rigid-ion Morse (force field) gives ordered ZnSn0.5Si0.5O3 (#146) (+3% biaxial strain in the (0001) plane) a ΔE vs. the undeformed cell of 22.76 meV atom⁻¹ and a mean in-plane stress σ∥ (positive = tensile) of 11.30 GPa.

PBE+D3(BJ) predicts that 1T-HfSe2 (P-3m1) (-1.5% biaxial strain in the (0001) plane) has a ΔE vs. the undeformed cell of 5.610 meV atom⁻¹ and a mean in-plane stress σ∥ (positive = tensile) of -2.250 GPa.

PBE predicts that SnSiC2 (P63mc) (-2.4% biaxial strain in the (0001) plane) has a ΔE vs. the undeformed cell of 20.07 meV atom⁻¹ and a mean in-plane stress σ∥ (positive = tensile) of -10.40 GPa.

r2SCAN predicts that GaB5As6 (#25) (-2% uniaxial strain along [001]) has a ΔE vs. the undeformed cell of 4.136 meV atom⁻¹ and a σ (uniaxial, tension positive) of -4.305 GPa.

non-SCC DFTB (tight binding) predicts that high tridymite (silicon dioxide) (+1.6% uniaxial strain along [0001]) has a ΔE vs. the undeformed cell of 2.720 meV atom⁻¹ and a σ (uniaxial, tension positive) of 3.388 GPa.

PET-MAD-S 1.6 (machine-learned potential) gives NbBi (#109) (+1.6% biaxial strain in the (001) plane) a ΔE vs. the undeformed cell of 8.693 meV atom⁻¹ and a mean in-plane stress σ∥ (positive = tensile) of 3.722 GPa.

PBE+D3(BJ) gives HfZrS3Se (P3m1) (+3.6% biaxial strain in the (0001) plane, other dimensions held) a ΔE vs. the undeformed cell of 26.70 meV atom⁻¹ and a mean in-plane stress σ∥ (positive = tensile) of 5.045 GPa.

PBEsol+D3(BJ) gives BiSbTe3 (R3m) (+2.25% uniaxial strain along [1-100]) a ΔE vs. the undeformed cell of 2.732 meV atom⁻¹ and a σ (uniaxial, tension positive) of 1.144 GPa.

rigid-ion Morse (force field) predicts that wurtzite MgO (P63mc) (+2.25% biaxial strain in the (0001) plane, other dimensions held) has a ΔE vs. the undeformed cell of 10.36 meV atom⁻¹ and a mean in-plane stress σ∥ (positive = tensile) of 5.809 GPa.

MACE-MPA-0 (machine-learned potential) predicts that ordered Hf0.5Zr0.5O2 (#7) (+0.8% uniaxial strain along [010]) has a ΔE vs. the undeformed cell of 0.640 meV atom⁻¹ and a σ (uniaxial, tension positive) of 2.204 GPa.

AM05 gives tin ditelluride (SnTe2) (#227) (+3% biaxial strain in the (001) plane) (remark: doubtful: it includes the strain energy of another functional's geometry) a ΔE vs. the undeformed cell of -1.355 meV atom⁻¹.

CHGNet 0.3.0 (machine-learned potential) predicts that MnRuO3 (#161) (-1% biaxial strain in the (0001) plane) has a ΔE vs. the undeformed cell of 0.631 meV atom⁻¹ and a mean in-plane stress σ∥ (positive = tensile) of -0.964 GPa.

PBEsol predicts that ordered Na0.5Li0.5MgF3 (#38) (+1% biaxial strain in the (100) plane) has a ΔE vs. the undeformed cell of 0.434 meV atom⁻¹ and a mean in-plane stress σ∥ (positive = tensile) of 1.290 GPa.

MEAM (force field) gives nickel (Ni) (#225) (+0.75% biaxial strain in the (001) plane) a ΔE vs. the undeformed cell of 0.899 meV atom⁻¹ and a mean in-plane stress σ∥ (positive = tensile) of 1.751 GPa.

Tersoff (force field) predicts that Ge5Si (#44) (+1% biaxial strain in the (001) plane, other dimensions held) has a ΔE vs. the undeformed cell of 2.548 meV atom⁻¹ and a mean in-plane stress σ∥ (positive = tensile) of 1.803 GPa.

MS2 predicts that ordered Sn0.125Si0.875 (#215) (+1% biaxial strain in the (001) plane) has a ΔE vs. the undeformed cell of 2.165 meV atom⁻¹ and a mean in-plane stress σ∥ (positive = tensile) of 1.608 GPa.

PBEsol gives Pb2Hg3SeTe4 (#44) (+1.2% shear strain between [001] and [100]) a ΔE vs. the undeformed cell of 0.105 meV atom⁻¹ and a tangential stress of 0.087 GPa.

PBEsol gives delta2-molybdenum mononitride (+0.75% uniaxial strain along [0001]) (remark: doubtful) a ΔE vs. the undeformed cell of 1.008 meV atom⁻¹.

PBE predicts that KRbAl2Ge2O8 (P3) (+2% biaxial strain in the (0001) plane) has a ΔE vs. the undeformed cell of 3.814 meV atom⁻¹ and a mean in-plane stress σ∥ (positive = tensile) of 1.978 GPa.

MACE-MPA-0 (machine-learned potential) predicts that orthorhombic NiGe (Pnma) (+2% biaxial strain in the (001) plane, other dimensions held) has a ΔE vs. the undeformed cell of 9.504 meV atom⁻¹ and a mean in-plane stress σ∥ (positive = tensile) of 5.253 GPa.

PBEsol gives Ga2BAs3 (#156) (-1% biaxial strain in the (0001) plane) a ΔE vs. the undeformed cell of 2.218 meV atom⁻¹ and a mean in-plane stress σ∥ (positive = tensile) of -1.859 GPa.

PBE+D3(BJ) gives KBi2 (Fd-3m) (+2.4% biaxial strain in the (001) plane) (remark: doubtful: the k-mesh, or the interpolation on it, may be too coarse) a ΔE vs. the undeformed cell of 1.197 meV atom⁻¹ and a mean in-plane stress σ∥ (positive = tensile) of 0.549 GPa.

PBE gives In2GaAs3 (#186) (-0.5% biaxial strain in the (0001) plane) a ΔE vs. the undeformed cell of 0.536 meV atom⁻¹ and a mean in-plane stress σ∥ (positive = tensile) of -0.579 GPa.

PBEsol predicts that CsBa2AsBr2 (#187) (-0.75% biaxial strain in the (0001) plane) has a ΔE vs. the undeformed cell of 0.717 meV atom⁻¹ and a mean in-plane stress σ∥ (positive = tensile) of -0.359 GPa.